First-principles data

HSE06 predicts that orthorhombic CuSSb (Pmn21) has a calculated E_gap of 0.00 eV.

HSE06 predicts that cubic Cu6LuO8 (Fm-3m) has a calculated E_gap of 0.00 eV.

HSE06 predicts that hexagonal CoCu15 (P-6m2) has a calculated E_gap of 0.00 eV.

LDA predicts that hexagonal dihafnium sulfide (Hf2S) (P63/mmc) has a calculated E_gap of 0.00 eV.